Relaxed structures from a DFT study of In on Ge's site at the perfect screw dislocation in Ge (Fd-3m)

They can include metastable forms and reference structures, such as a clean host or a free molecule. Learned potentials proposed many of the starting structures, and made any amorphous part.

The defect in the dipole's cell (Ge575In), relaxed in r2SCAN:
576
Lattice="21.2816 -19.7002 2.0054 20.7081 19.7002 -2.014 0 0 16.0607" pbc="T T T"
Ge 30.159 10.276 -0.951
Ge 13.864 6.899 -0.659
Ge 27.822 7.029 -0.701
Ge 13.869 9.357 -0.731
Ge 27.83 9.483 -0.73
Ge 16.188 10.191 -0.585
Ge 16.189 12.649 -0.563
Ge 25.486 13.592 -0.596
Ge 18.552 6.129 -0.482
Ge 25.51 6.189 -0.517
Ge 20.865 6.974 -0.46
Ge 20.856 9.436 -0.517
Ge 23.173 10.281 -0.548
Ge 23.167 12.744 -0.514
Ge 18.501 13.499 -0.487
Ge 25.51 3.728 -0.371
Ge 18.479 15.959 -0.37
Ge 23.209 2.884 -0.294
Ge 18.582 3.671 -0.331
Ge 20.785 16.816 -0.337
Ge 20.724 19.273 -0.096
Ge 14.189 -0.479 0.05
Ge 27.857 -0.424 0.049
Ge 16.447 0.373 -0.028
Ge 40.821 0.395 -0.043
Ge 36.143 3.558 0.046
Ge 5.841 0.475 0.072
In 32.271 3.813 0.128
Ge 30.052 0.536 0.348
Ge 25.742 -3.683 0.42
Ge 14.113 -2.943 0.377
Ge 5.721 2.923 0.357
Ge 28.054 -2.847 0.57
Ge 8.052 3.673 0.619
Ge 11.832 -3.876 0.673
Ge 8.047 6.151 0.725
Ge 11.82 -6.295 0.761
Ge 30.458 -6.968 0.865
Ge 31.301 7.145 1.033
Ge 10.359 9.421 1.004
Ge 9.459 -6.97 1.105
Ge 10.361 6.953 1.087
Ge 31.304 9.56 1.063
Ge 32.771 -6.158 1.208
Ge 12.694 10.197 1.226
Ge 32.755 -3.673 1.291
Ge 28.97 6.298 1.31
Ge 26.67 10.296 1.324
Ge 7.065 -2.77 1.437
Ge 12.756 2.794 1.402
Ge 15.05 6.1 1.397
Ge 17.365 9.386 1.436
Ge 24.347 9.468 1.446
Ge 26.67 12.764 1.364
Ge 15.004 13.499 1.41
Ge 35.08 -2.897 1.516
Ge 28.761 3.871 1.48
Ge 17.372 6.928 1.498
Ge 24.348 7.006 1.499
Ge 19.68 10.233 1.486
Ge 19.672 12.693 1.515
Ge 21.984 13.539 1.514
Ge 4.752 -3.639 1.555
Ge 15.072 3.638 1.554
Ge 22.035 6.161 1.56
Ge 21.958 15.998 1.64
Ge 10.758 -0.569 1.672
Ge 19.755 2.848 1.714
Ge 26.552 2.917 1.707
Ge 22.056 3.699 1.706
Ge 34.963 -0.424 1.758
Ge 37.302 0.362 1.898
Ge 17.541 -0.458 2.042
Ge 24.37 -0.412 2.021
Ge 2.296 0.436 1.962
Ge 12.974 0.366 1.966
Ge 19.841 0.393 1.995
Ge 26.622 0.446 1.953
Ge 6.981 -0.336 2.101
Ge 20.073 -16.848 2.228
Ge 37.157 2.81 2.166
Ge 22.369 -15.99 2.273
Ge 22.23 -3.711 2.312
Ge 17.595 -2.915 2.283
Ge 22.327 -13.53 2.418
Ge 19.949 -7.013 2.44
Ge 15.287 -3.755 2.387
Ge 24.534 -2.858 2.36
Ge 4.555 3.741 2.371
Ge 15.314 -13.67 2.521
Ge 17.635 -12.797 2.453
Ge 24.638 -12.687 2.5
Ge 17.639 -10.326 2.52
Ge 24.634 -10.227 2.54
Ge 19.957 -9.477 2.478
Ge 15.299 -6.211 2.528
Ge 22.262 -6.169 2.452
Ge 26.953 -6.925 2.621
Ge 10.624 -2.891 2.62
Ge 26.95 -9.382 2.683
Ge 29.299 -3.653 2.699
Ge 12.967 -9.486 2.755
Ge 12.985 -7.039 2.756
Ge 29.29 -6.126 2.814
Ge 9.211 3.009 2.75
Ge 32.297 3.869 2.778
Ge 9.109 0.601 3.037
Ge 30.072 0.652 2.994
Ge 32.443 6.279 2.998
Ge 30.137 10.346 3.118
Ge 33.975 -7.046 3.213
Ge 8.292 -6.117 3.189
Ge 11.551 6.113 3.164
Ge 8.312 -3.646 3.287
Ge 31.611 -2.874 3.332
Ge 11.559 3.642 3.311
Ge 13.863 9.396 3.286
Ge 27.821 9.507 3.331
Ge 30.057 3.073 3.374
Ge 13.873 6.93 3.36
Ge 27.817 7.046 3.363
Ge 16.189 10.21 3.415
Ge 16.18 12.671 3.425
Ge 25.483 13.578 3.409
Ge 36.264 -3.731 3.523
Ge 18.547 6.117 3.531
Ge 25.501 6.206 3.519
Ge 20.855 9.427 3.495
Ge 23.171 10.272 3.466
Ge 23.166 12.733 3.497
Ge 18.496 13.51 3.52
Ge 38.582 -2.912 3.646
Ge 3.552 -2.841 3.619
Ge 16.265 2.812 3.623
Ge 20.86 6.966 3.554
Ge 18.475 15.972 3.634
Ge 18.576 3.658 3.685
Ge 25.449 3.747 3.7
Ge 20.782 16.821 3.672
Ge 23.174 2.886 3.768
Ge 38.531 -0.451 3.865
Ge 27.961 -0.333 3.91
Ge 33.93 0.429 3.915
Ge 40.834 0.399 3.937
Ge 20.708 19.278 3.933
Ge 3.391 -0.396 3.957
Ge 20.999 -0.431 4.037
Ge 16.31 0.365 3.996
Ge 23.279 0.428 4.017
Ge 5.646 0.459 4.048
Ge 13.991 -0.492 4.102
Ge 18.796 -16.037 4.223
Ge 23.537 -16.811 4.251
Ge 18.759 -3.74 4.308
Ge 21.064 -2.888 4.288
Ge 31.742 -0.55 4.295
Ge 36.017 3.646 4.303
Ge 18.822 -13.578 4.435
Ge 21.142 -12.732 4.432
Ge 18.783 -6.2 4.442
Ge 25.742 -3.645 4.433
Ge 14.112 -2.94 4.393
Ge 5.731 2.922 4.367
Ge 25.811 -13.503 4.51
Ge 21.135 -10.269 4.487
Ge 16.467 -9.502 4.546
Ge 23.455 -9.424 4.532
Ge 16.47 -7.04 4.52
Ge 23.45 -6.961 4.485
Ge 33.67 2.86 4.5
Ge 14.119 -12.812 4.617
Ge 25.769 -6.113 4.583
Ge 28.056 -2.775 4.554
Ge 28.13 -12.686 4.688
Ge 14.151 -10.35 4.694
Ge 28.13 -10.229 4.705
Ge 11.778 -3.683 4.652
Ge 8.004 3.86 4.67
Ge 11.774 -6.159 4.767
Ge 8.005 6.279 4.754
Ge 30.465 -6.985 4.886
Ge 30.458 -9.446 4.96
Ge 31.304 7.062 5.048
Ge 10.365 9.427 5.019
Ge 10.358 6.966 5.094
Ge 31.323 9.502 5.064
Ge 9.444 -6.908 5.167
Ge 32.819 -6.288 5.209
Ge 32.825 -3.864 5.273
Ge 29.006 6.185 5.332
Ge 12.693 10.209 5.269
Ge 7.078 -2.815 5.422
Ge 12.769 2.756 5.449
Ge 15.049 6.086 5.409
Ge 17.365 9.385 5.437
Ge 26.644 10.329 5.353
Ge 26.648 12.784 5.395
Ge 15.02 13.472 5.426
Ge 35.103 -2.916 5.538
Ge 28.961 3.703 5.481
Ge 17.369 6.924 5.508
Ge 24.336 7.014 5.527
Ge 24.333 9.475 5.473
Ge 19.681 10.233 5.496
Ge 19.676 12.695 5.519
Ge 21.991 13.544 5.522
Ge 4.76 -3.662 5.557
Ge 15.081 3.618 5.573
Ge 22.025 6.167 5.582
Ge 21.969 16.006 5.644
Ge 9.079 0.55 5.677
Ge 19.733 2.85 5.744
Ge 26.655 2.927 5.695
Ge 22.028 3.708 5.748
Ge 35.174 -0.439 5.824
Ge 37.445 0.374 5.933
Ge 26.819 0.473 5.938
Ge 17.534 -0.464 6.011
Ge 6.863 -0.387 5.964
Ge 24.505 -0.394 6.031
Ge 2.3 0.433 6.019
Ge 19.816 0.394 5.988
Ge 12.855 0.322 6.131
Ge 20.008 -16.845 6.199
Ge 37.252 2.821 6.241
Ge 22.33 -15.999 6.257
Ge 22.245 -3.695 6.331
Ge 17.584 -2.919 6.291
Ge 22.323 -13.539 6.426
Ge 15.28 -3.766 6.406
Ge 24.556 -2.842 6.386
Ge 4.551 3.74 6.363
Ge 17.644 -12.765 6.472
Ge 24.639 -12.696 6.511
Ge 17.642 -10.303 6.538
Ge 19.961 -9.462 6.496
Ge 19.956 -7.001 6.459
Ge 15.297 -6.225 6.534
Ge 22.272 -6.156 6.469
Ge 15.321 -13.598 6.575
Ge 24.631 -10.236 6.552
Ge 26.95 -6.952 6.628
Ge 9.214 2.873 6.614
Ge 12.968 -9.499 6.736
Ge 26.956 -9.419 6.689
Ge 12.975 -7.037 6.718
Ge 29.271 -3.66 6.68
Ge 29.274 -6.133 6.819
Ge 10.624 -3.019 6.787
Ge 32.503 3.64 6.761
Ge 31.731 -0.601 6.94
Ge 32.512 6.121 6.922
Ge 10.725 -0.61 7.063
Ge 30.156 10.286 7.125
Ge 8.264 -6.096 7.24
Ge 31.627 -3.017 7.207
Ge 11.529 6.104 7.171
Ge 33.976 -7.034 7.276
Ge 11.518 3.632 7.293
Ge 27.823 7.044 7.338
Ge 13.87 9.356 7.294
Ge 27.824 9.495 7.316
Ge 8.268 -3.634 7.354
Ge 13.865 6.899 7.368
Ge 16.193 10.182 7.424
Ge 16.199 12.634 7.431
Ge 25.479 13.597 7.444
Ge 36.292 -3.773 7.522
Ge 30.189 2.904 7.461
Ge 25.514 6.199 7.528
Ge 20.851 9.44 7.516
Ge 23.166 10.287 7.489
Ge 23.161 12.75 7.52
Ge 18.506 13.494 7.532
Ge 3.573 -2.843 7.622
Ge 18.548 6.133 7.551
Ge 20.861 6.979 7.577
Ge 18.493 15.952 7.643
Ge 38.595 -2.92 7.665
Ge 16.271 2.82 7.655
Ge 18.571 3.675 7.712
Ge 25.526 3.739 7.703
Ge 20.796 16.812 7.681
Ge 33.879 0.333 7.82
Ge 23.221 2.89 7.767
Ge 38.558 -0.465 7.921
Ge 20.746 19.268 7.916
Ge 3.534 -0.393 7.974
Ge 20.981 -0.427 8.028
Ge 16.445 0.373 8.006
Ge 23.282 0.43 7.989
Ge 40.838 0.396 7.971
Ge 14.189 -0.48 8.083
Ge 27.859 -0.384 8.061
Ge 5.85 0.471 8.095
Ge 23.528 -16.807 8.242
Ge 18.859 -16.026 8.257
Ge 18.755 -3.732 8.32
Ge 21.061 -2.883 8.3
Ge 30.076 0.562 8.337
Ge 36.085 3.616 8.345
Ge 18.834 -13.569 8.448
Ge 21.149 -12.726 8.442
Ge 25.754 -3.665 8.449
Ge 14.112 -2.944 8.409
Ge 5.732 2.921 8.368
Ge 25.813 -13.503 8.528
Ge 21.141 -10.266 8.5
Ge 23.458 -9.424 8.544
Ge 16.462 -7.037 8.539
Ge 23.452 -6.964 8.499
Ge 18.778 -6.194 8.457
Ge 14.14 -12.784 8.648
Ge 16.468 -9.499 8.568
Ge 25.772 -6.127 8.595
Ge 28.073 -2.817 8.594
Ge 33.771 2.75 8.617
Ge 8.059 3.67 8.638
Ge 14.14 -10.314 8.718
Ge 28.127 -10.214 8.748
Ge 11.832 -3.877 8.707
Ge 28.125 -12.667 8.751
Ge 11.821 -6.297 8.796
Ge 8.048 6.148 8.751
Ge 30.463 -6.975 8.894
Ge 30.463 -9.442 8.975
Ge 31.369 6.936 9.037
Ge 10.358 9.413 9.033
Ge 10.361 6.948 9.115
Ge 31.362 9.413 9.056
Ge 9.46 -6.959 9.171
Ge 32.78 -6.179 9.238
Ge 32.788 -3.702 9.327
Ge 29.001 6.28 9.327
Ge 12.694 10.184 9.256
Ge 12.748 2.794 9.435
Ge 15.046 6.102 9.428
Ge 26.668 10.297 9.367
Ge 26.666 12.766 9.403
Ge 15.032 13.419 9.425
Ge 35.14 -2.994 9.539
Ge 7.06 -2.764 9.48
Ge 29.038 3.861 9.454
Ge 17.365 6.936 9.528
Ge 24.351 7.012 9.539
Ge 17.357 9.395 9.465
Ge 24.342 9.474 9.483
Ge 19.673 10.238 9.518
Ge 19.665 12.696 9.545
Ge 21.977 13.544 9.547
Ge 4.746 -3.635 9.591
Ge 15.062 3.64 9.588
Ge 22.037 6.165 9.596
Ge 10.753 -0.568 9.706
Ge 26.74 2.921 9.698
Ge 21.95 16.002 9.673
Ge 35.06 -0.56 9.783
Ge 19.753 2.852 9.753
Ge 22.057 3.702 9.751
Ge 37.36 0.352 9.931
Ge 2.314 0.435 9.979
Ge 12.97 0.366 9.997
Ge 19.84 0.396 10.03
Ge 26.652 0.453 9.989
Ge 17.539 -0.46 10.075
Ge 24.389 -0.398 10.052
Ge 6.975 -0.332 10.137
Ge 20.089 -16.844 10.205
Ge 37.392 2.814 10.213
Ge 22.382 -15.984 10.264
Ge 22.24 -3.702 10.341
Ge 17.592 -2.919 10.315
Ge 22.328 -13.527 10.439
Ge 15.284 -3.763 10.418
Ge 24.547 -2.847 10.39
Ge 4.575 3.742 10.379
Ge 17.656 -12.774 10.491
Ge 24.64 -12.685 10.524
Ge 19.965 -9.467 10.51
Ge 19.955 -7.005 10.471
Ge 22.269 -6.161 10.482
Ge 15.335 -13.617 10.594
Ge 17.646 -10.311 10.557
Ge 24.637 -10.224 10.567
Ge 26.959 -6.923 10.649
Ge 15.297 -6.222 10.56
Ge 26.953 -9.381 10.71
Ge 29.319 -3.653 10.721
Ge 10.62 -2.891 10.652
Ge 12.983 -9.508 10.788
Ge 12.984 -7.055 10.787
Ge 29.296 -6.128 10.839
Ge 9.201 3.009 10.782
Ge 32.639 3.589 10.922
Ge 30.118 0.596 10.979
Ge 32.569 6.077 10.986
Ge 9.104 0.601 11.073
Ge 30.18 10.25 11.119
Ge 33.98 -7.065 11.246
Ge 8.29 -6.115 11.238
Ge 11.547 6.111 11.197
Ge 8.308 -3.642 11.331
Ge 11.55 3.641 11.343
Ge 13.86 9.393 11.322
Ge 31.64 -2.896 11.355
Ge 30.25 2.99 11.389
Ge 13.869 6.928 11.393
Ge 27.853 7.013 11.398
Ge 27.842 9.476 11.352
Ge 25.475 13.582 11.442
Ge 36.327 -3.846 11.522
Ge 25.527 6.195 11.542
Ge 20.848 9.432 11.527
Ge 16.187 10.202 11.458
Ge 23.164 10.277 11.499
Ge 16.182 12.658 11.477
Ge 23.159 12.738 11.531
Ge 18.54 6.124 11.562
Ge 20.854 6.971 11.584
Ge 18.495 13.503 11.559
Ge 38.612 -2.941 11.668
Ge 3.544 -2.836 11.653
Ge 16.255 2.812 11.653
Ge 18.564 3.663 11.714
Ge 25.552 3.735 11.69
Ge 18.475 15.962 11.678
Ge 20.778 16.82 11.713
Ge 23.242 2.888 11.774
Ge 38.589 -0.482 11.885
Ge 27.994 -0.346 11.937
Ge 34.093 0.232 11.901
Ge 3.385 -0.391 11.991
Ge 16.305 0.364 12.026
Ge 23.294 0.432 12.048
Ge 40.882 0.385 11.957
Ge 20.709 19.275 11.98
Ge 13.986 -0.496 12.132
Ge 21.01 -0.426 12.066
Ge 5.639 0.465 12.082
Ge 23.567 -16.81 12.243
Ge 18.963 -16.027 12.245
Ge 18.765 -3.737 12.338
Ge 21.071 -2.884 12.317
Ge 31.814 -0.568 12.277
Ge 36.313 3.637 12.268
Ge 14.109 -2.945 12.423
Ge 5.718 2.927 12.399
Ge 18.85 -13.57 12.469
Ge 25.814 -13.503 12.533
Ge 21.161 -12.721 12.463
Ge 21.147 -10.26 12.518
Ge 23.457 -6.956 12.513
Ge 18.789 -6.196 12.473
Ge 25.751 -3.644 12.459
Ge 16.48 -9.499 12.587
Ge 23.465 -9.418 12.561
Ge 16.474 -7.038 12.554
Ge 25.776 -6.112 12.612
Ge 28.07 -2.786 12.578
Ge 34.154 2.593 12.591
Ge 14.173 -12.801 12.671
Ge 28.131 -12.688 12.714
Ge 14.165 -10.342 12.742
Ge 28.129 -10.233 12.733
Ge 11.774 -3.692 12.68
Ge 7.994 3.86 12.703
Ge 11.776 -6.171 12.793
Ge 8.001 6.279 12.785
Ge 30.461 -6.997 12.914
Ge 30.455 -9.455 12.989
Ge 31.377 6.908 13.09
Ge 10.354 6.965 13.127
Ge 10.361 9.426 13.052
Ge 31.359 9.39 13.067
Ge 9.463 -6.975 13.176
Ge 32.814 -6.31 13.24
Ge 32.828 -3.894 13.307
Ge 12.689 10.206 13.305
Ge 15.046 6.086 13.441
Ge 29.041 6.142 13.368
Ge 26.654 10.315 13.369
Ge 26.652 12.772 13.413
Ge 35.168 -3.11 13.528
Ge 7.068 -2.805 13.454
Ge 12.761 2.755 13.481
Ge 29.069 3.663 13.515
Ge 17.365 6.927 13.545
Ge 24.343 7.007 13.543
Ge 17.36 9.389 13.483
Ge 24.339 9.469 13.492
Ge 19.678 10.234 13.532
Ge 15.016 13.457 13.489
Ge 4.752 -3.657 13.591
Ge 15.075 3.617 13.605
Ge 22.029 6.166 13.601
Ge 19.672 12.696 13.56
Ge 21.987 13.546 13.559
Ge 9.073 0.552 13.714
Ge 26.728 2.909 13.704
Ge 22.046 3.705 13.743
Ge 21.962 16.007 13.686
Ge 35.301 -0.71 13.775
Ge 19.744 2.85 13.753
Ge 37.491 0.338 13.932
Ge 17.535 -0.464 14.037
Ge 6.854 -0.379 14
Ge 19.818 0.394 14.013
Ge 26.852 0.457 13.976
Ge 24.525 -0.394 14.059
Ge 2.297 0.434 14.061
Ge 20.153 -16.856 14.206
Ge 12.851 0.321 14.16
Ge 37.519 2.811 14.198
Ge 22.427 -15.994 14.272
Ge 17.585 -2.919 14.319
Ge 15.279 -3.767 14.435
Ge 22.252 -3.693 14.358
Ge 24.564 -2.844 14.414
Ge 4.551 3.742 14.412
Ge 22.342 -13.536 14.455
Ge 17.67 -12.762 14.514
Ge 24.651 -12.69 14.54
Ge 19.974 -9.457 14.528
Ge 19.963 -6.997 14.49
Ge 22.278 -6.154 14.499
Ge 15.358 -13.613 14.626
Ge 17.659 -10.3 14.578
Ge 24.637 -10.233 14.582
Ge 15.297 -6.227 14.566
Ge 26.96 -9.419 14.718
Ge 12.972 -7.041 14.748
Ge 26.95 -6.954 14.658
Ge 29.267 -3.667 14.709
Ge 9.204 2.876 14.651
Ge 12.973 -9.502 14.77
Ge 29.272 -6.136 14.847
Ge 10.624 -3.022 14.812
Ge 31.72 -0.586 14.917
Ge 10.723 -0.612 15.092
Ge 34.123 2.511 15.101
Ge 32.509 6.195 15.118
Ge 8.27 -6.115 15.238
Ge 31.614 -2.998 15.218
Ge 11.527 6.105 15.204
Ge 33.969 -7.037 15.316
Ge 11.512 3.632 15.327
Ge 8.27 -3.648 15.364
Ge 36.285 -3.792 15.602
Ge 33.982 0.155 15.614
Ge 38.585 -2.929 15.709
Ge 3.566 -2.84 15.659
Ge 16.279 2.819 15.678
Ge 29.948 2.88 15.68
Ge 38.541 -0.473 15.96
Ge 3.525 -0.391 16.017
Ge 23.283 0.426 16.01
Ge 20.983 -0.428 16.052
Ge 19.051 -16.023 16.247
Ge 23.532 -16.807 16.301
Ge 18.759 -3.728 16.349
Ge 21.064 -2.883 16.327
Ge 18.865 -13.575 16.481
Ge 21.167 -12.72 16.475
Ge 21.149 -10.264 16.532
Ge 23.448 -6.969 16.531
Ge 18.784 -6.188 16.486
Ge 25.813 -13.5 16.564
Ge 16.476 -9.482 16.6
Ge 23.462 -9.426 16.576
Ge 16.47 -7.026 16.57
Ge 25.765 -6.14 16.626
Ge 14.122 -12.753 16.687
Ge 14.153 -10.293 16.749
Ge 28.125 -12.664 16.785
Ge 28.126 -10.211 16.781
Ge 30.461 -9.436 17.008
